Computed values

## BaWN3 (C2/m), p-type carriers
HSE06 + spin-orbit coupling results
highest power factor over relaxation time (300 K): 25 ×10¹⁰ W/(m K² s)
highest power factor over relaxation time (600 K): 39 ×10¹⁰ W/(m K² s)
highest power factor over relaxation time (900 K): 41 ×10¹⁰ W/(m K² s)

## quadruple perovskite SrCu3Ru4O12
r²SCAN results
mean on site force constant (Sr): 132 N/m
mean on site force constant (Cu): 250 N/m
mean on site force constant (Ru): 398 N/m
mean on site force constant (O): 197 N/m

## SrV2F12 (P-4m2), holes
HSE06 + spin-orbit coupling results
remark: The holes are so heavy that they may hop rather than move in bands, which the calculation assumes
Seebeck coefficient at 300 K (doping 1e+18 per cm³): 789 μV/K
Seebeck coefficient at 300 K (doping 1e+19 per cm³): 591 μV/K
Seebeck coefficient at 300 K (doping 1e+20 per cm³): 393 μV/K
Seebeck coefficient at 300 K (doping 1e+21 per cm³): 200 μV/K

## W2Se3S (P-6m2), p-type carriers
HSE06 + spin-orbit coupling results
Seebeck coefficient at 300 K (doping 1e+18 per cm³): 505 μV/K
Seebeck coefficient at 300 K (doping 1e+19 per cm³): 308 μV/K
Seebeck coefficient at 300 K (doping 1e+20 per cm³): 128 μV/K
Seebeck coefficient at 300 K (doping 1e+21 per cm³): 26 μV/K

## W3Mn3C (Fd-3m)
r²SCAN results
vibrational free energy (50 K): 46 meV/atom
vibrational free energy (100 K): 44 meV/atom
vibrational free energy (200 K): 29 meV/atom
vibrational free energy (298 K): 5 meV/atom
vibrational free energy (600 K): -108 meV/atom
vibrational free energy (1000 K): -316 meV/atom

## Sn3Se4 (R-3m)
r²SCAN+rVV10 results
highest phonon frequency: 203 cm-1
mean phonon frequency: 109 cm-1
Debye temperature of the mean phonon frequency: 210 K
widest phonon gap: 16 cm-1
zero point energy: 20.3 meV/atom
isochoric specific heat at 298 K: 0.253 J/(g K)

## CoPt7 (Fm-3m)
r²SCAN results
highest phonon frequency: 205 cm-1
mean phonon frequency: 126 cm-1
Debye temperature of the mean phonon frequency: 241 K
widest phonon gap: 0 cm-1
zero point energy: 23.4 meV/atom
isochoric specific heat at 298 K: 0.135 J/(g K)

## K4CdCl6 (tetrapotassium cadmium hexachloride) (R-3c)
r²SCAN+rVV10 results
vibrational free energy (50 K): 23 meV/atom
vibrational free energy (100 K): 17 meV/atom
vibrational free energy (200 K): -7 meV/atom
vibrational free energy (298 K): -43 meV/atom
vibrational free energy (600 K): -198 meV/atom
vibrational free energy (1000 K): -463 meV/atom